Simulation summary

When free-standing TiO2(001) (α-PbO2-type parent phase, Pbcn, No. 60, thickness of 6 cation layers) (3 H2O adsorbed per side per 50 Å², (2×1) surface unit cell, indices of the 4.5 × 5.5 × 4.9 Å bulk cell) is calculated with r²SCAN+rVV10 (remark: not checked against measurements), the mean surface M–(μ_2-OH) distance is 2.02 Å, the mean Bader charge q_B of surface OH species shared by 2 metal centres is -0.62 e, the average bond length d_avg between surface H2O and its 1 coordinating cation is 2.15 Å and the average net charge from Bader analysis of surface H2O coordinated to 1 metal center is 0.03 e. We ran r²SCAN+rVV10 on a Pbcn Hf0.5Zr0.5O2 (100) slab in vacuum (6 cation layers) (hkl relative to a 4.9 Å × 5.7 Å × 5.2 Å cell, alternating Hf and Zr cation planes, each surface covered with 1 HF per 30 Å² cell) (remark: not checked against measurements) and found that its mean surface M–(μ_2-OH) distance is 2.12 Å and its mean Bader charge q_B of surface OH species shared by 2 metal centres is -0.65 e.